{"compound": "a free-standing (101) film of 12 cation layers cut from monoclinic (P21/c) HfO2", "system": "bare", "method": "r²SCAN on r²SCAN+rVV10 geometries", "remark": "not checked against measurements", "surface energy (mean of both faces) [J/m²]": 1.87, "energy relative to the bulk monoclinic (P21/c) phase [meV per cation]": 397.8, "magnitude of the difference between its faces' vacuum levels [eV]": 0.01}
{"compound": "t-Hf0.5Zr0.5O2 (110) slab in vacuum (P42/nmc, 6 cation layers)", "system": "orientation given in the axes of a 3.6 × 3.6 × 5.2 Å cell, Hf planes alternating with Zr planes, 3 H2O per surface, in-plane cell area 26 Å²", "method": "LDA on r²SCAN+rVV10 geometries", "remark": "the same calculation in r2SCAN+rVV10 missed its lab check", "surface energy (mean of both faces, relative to the crystal and free H2O at 0 K) [J/m²]": -1.15, "energy change from the bare film (per H2O taken up, negative if favorable) [eV]": -1.823}
{"compound": "freestanding (110)-oriented monoclinic ZrO2 (P21/c) thin film with a thickness of 10 cation layers", "system": "unpassivated", "method": "LDA on r²SCAN+rVV10 geometries", "remark": "not checked against measurements", "surface energy (mean of both faces) [J/m²]": 1.57, "energy relative to the bulk monoclinic (P21/c) phase [meV per cation]": 376.6, "magnitude of the difference between its faces' vacuum levels [eV]": 0.00}